Simulation summary

wurtzite GaN, (Cd(Ga)–Zn(Ga)) defect complex, net magnetization 1 μB (q = -1), 0 μB (q = -2), metastable geometry for q = -2 | HSE06 (remark: the pair isn't bound at some charges; such barriers missed their lab check, and real ones can be far lower) | classical capture barrier from the configuration-coordinate curves (electron capture at charge -1): 0.98 eV | Marcus capture barrier (electron capture at charge -1): 1.46 eV | Marcus capture barrier (hole capture at charge -2): 0.45 eV